Simulation summary

| Formula | Symmetry | System | Method | Remark | Result |
|---|---|---|---|---|---|
| CuInSnTeSe<sub>3</sub> | P1, #1 | uniaxial strain ε = +2.4% along [010] | DFT (PBEsol) | - | energy relative to the unstrained cell 1.230 meV/atom; uniaxial stress, positive in tension 0.667 GPa |
| SnSi4Ge4C | Cm | +0.75% biaxial strain in the (100) plane | PET-OMat-S (machine-learned potential) | - | energy relative to the unstrained cell 1.119 meV/atom; mean in-plane stress, positive in tension 1.163 GPa |
| TiV<sub>2</sub>NiSi<sub>2</sub> | R-3m, #166 | -4.5% equibiaxial strain in (0001), other strain components zero | DFT (PBEsol) | - | energy relative to the unstrained cell 62.10 meV/atom; mean in-plane stress, positive in tension -15.32 GPa |
| CuHg<sub>2</sub>AlSe<sub>4</sub> | Cm, #8 | uniaxial strain ε = -1% along [001] | WC | - | energy relative to the unstrained cell 0.299 meV/atom; uniaxial stress, positive in tension -0.405 GPa |
| alpha-SnO | P4/nmm | -2.4% uniaxial strain along [110] | rVV10 | - | energy relative to the unstrained cell 5.285 meV/atom; uniaxial stress, positive in tension -3.808 GPa |
| chalcopyrite CdSnAs2 | I-42d | -1.5% biaxial strain in the (001) plane | AM05 | - | energy relative to the unstrained cell 3.148 meV/atom; mean in-plane stress, positive in tension -1.045 GPa |
| rock-salt yttrium nitride | Fm-3m, #225 | +0.8% equibiaxial strain in (110) | SOGGA | - | energy relative to the unstrained cell 2.056 meV/atom; mean in-plane stress, positive in tension 2.999 GPa |
| PdAu2 | C2/m | -1.2% uniaxial strain along [010] | DFT (r2SCAN) | doubtful | energy relative to the unstrained cell 0.454 meV/atom |
| ZrPtSi | Pnma, #62 | uniaxial strain ε = +3.6% along [100] | DFT (PBEsol) | - | energy relative to the unstrained cell 14.08 meV/atom; uniaxial stress, positive in tension 7.575 GPa |
| Mn<sub>5</sub>Co<sub>6</sub>Ge | Immm, #71 | uniaxial strain ε = -1% along [001] | PET-OMat-S (machine-learned potential) | - | energy relative to the unstrained cell 0.975 meV/atom; uniaxial stress, positive in tension -2.640 GPa |
| CdHg<sub>3</sub>Te<sub>4</sub> | I-42m, #121 | +1% equibiaxial strain in (100) | Stillinger-Weber (force field) | - | energy relative to the unstrained cell 1.071 meV/atom; mean in-plane stress, positive in tension 0.505 GPa |
| Rb2MnBr4 | Fmmm | +2% uniaxial strain along [001], other dimensions held | SevenNet-l3i5 (machine-learned potential) | - | energy relative to the unstrained cell 1.207 meV/atom; uniaxial stress, positive in tension 0.516 GPa |